At the DFT (r2SCAN) level, an O atom (bonded to 2 In and 1 Ga; 3.81 Å from the defect) at an O vacancy holding two H (charge 0; as two H on metals; the missing O was bonded to 2 In, 1 Ga and 1 Zn; nearest metals Ga at 1.7 Å, Zn at 2.0 Å, In at 2.2 Å, In at 2.6 Å and Zn at 3.3 Å) in amorphous InGaZnO4 (cooled at 3 K/ps) (remark: such values missed their lab check; a learned potential made the glass) shows a quadrupole coupling C_Q of ¹⁷O of 5.74 MHz and a field-gradient asymmetry η of 0.28.